Simulation summary

* 9R-barium ruthenate: r²SCAN energy of formation -2.04 eV/atom
* AgZn2AlSe4 in I-4, tetragonal: r2SCAN+rVV10 energy of formation -0.75 eV/atom